compound  space group  system  theory  remark  result
AuCu2In  I-4m2  -  DFT-r2SCAN  -  lowest zone-centre optic mode frequency (negative when imaginary) 82.55 cm-1
ordered PbSe0.5Te0.5  P4/nmm, tetragonal  (001) plane strained biaxially by +2.4%, remaining dimensions unchanged  HISS  without LO-TO splitting  highest phonon wavenumber at q = 0 (without LO–TO splitting) 130 cm-1
BeZnSe2  P-4m2, tetragonal  -  r2SCAN+D4  -  computed E_g^dir 3.072 eV
SnMo3S5Te3  P3m1, trigonal  -  HSE06+D3(BJ)  -  formation energy -0.57 eV per atom
Ag5Si  P-62m, hexagonal  -  DFT-HSE06  -  volume 17.1 Å³/atom
ordered WSnS0.5Se3.5  P3m1, trigonal  -  vdW-DF-cx  -  average DOS within approximately ±0.4 eV of the Fermi level 0.216 states/eV per atom
NaCuHgHfSSe3  P1, triclinic  -  SevenNet-0 (machine-learned potential)  without LO-TO splitting  highest phonon wavenumber at q = 0 (without LO–TO splitting) 332 cm-1
BaTiIrIn  F-43m, cubic  -  PET-OMat-S (machine-learned potential)  without LO-TO splitting  highest phonon wavenumber at q = 0 (without LO–TO splitting) 161 cm-1
Al6PAs5  P-4m2  -  DFT-r2SCAN  -  lattice parameter along the a axis 3.992 Å; lattice constant c 16.93 Å; volumetric mass density 3.494 g/cm3; mean distance to the closest neighbouring atom 2.440 Å
ordered In1.5Ga0.5NAs  Cmm2, orthorhombic  -  DFT-r2SCAN  -  formation energy -0.06 eV per atom
Ra2YBiO6  C2/m, monoclinic  -  DFT (LDA)  doubtful  m_h* (harmonic average over directions) 3.061 mₑ
SrMgSb  I4/mmm  -  DFT-PBEsol  -  volume 28.8 Å³/atom
Mg2Sc3AlO8  R-3m, rhombohedral  -  HSE06+BSE  -  ground-state direct-exciton binding energy 1.018 eV; first bright exciton energy E_X 5.139 eV; index of refraction at 589 nm (excitons included) 1.897
ordered Cd0.8Zn0.2Se0.2Te0.8  I-4m2, tetragonal  -  DFT-HSE06  -  computed E_g^dir 1.469 eV
BeZnTe2  Pmn21  +2.4% uniaxial strain along [001]  DFT-r2SCAN  -  longest Be–X distance (X = first-shell neighbor) 2.501 Å; mean strain normal to the load axis -0.727 %
PbGe8C  R3m, rhombohedral  -  DFT-PBEsol  -  formation energy 0.39 eV per atom